DFT results

When monoclinic Cs3Hf2P5S18 in Cc is calculated with r2SCAN+rVV10 shifted to the HSE06 gap, the refractive index at 589 nm (perpendicular to the bc plane) is 2.22, the refractive index at 589 nm (along b) is 2.23 and the refractive index at 589 nm (along c) is 2.36.

We ran r2SCAN+rVV10 shifted to the HSE06 gap on tetragonal NaLiGa2Cl8 in I-4m2 and found that its refractive index at 589 nm (across c) is 1.68 and its refractive index at 589 nm (along c) is 1.74.